Calculations on an O atom (bonded to 1 In and 2 Ga; to 2 In and 2 Ga without the defect; 3.94 Å from the defect) at an O vacancy holding one H (charge -1; as H on metal; the missing O was bonded to 2 In, 1 Ga and 1 Zn; nearest metals Zn at 1.9 Å, Ga at 2.0 Å, In at 2.6 Å, In at 2.8 Å and Ga at 3.2 Å) in low-density amorphous InGaZnO4 (5.53 g/cm³) with r2SCAN meta-GGA (remark: such values missed their lab check; a learned potential made the glass; metals trap two of the electrons, and in HSE06 such forms are almost never as stable as charge +1) yield a C_Q(¹⁷O) of -2.90 MHz and an electric field gradient asymmetry parameter of 0.82.